First-principles data

[LDA] Pb6S5Te in P2/m, (110) facet, thickness t = 7.3 Å: ionization energy = 5.26 eV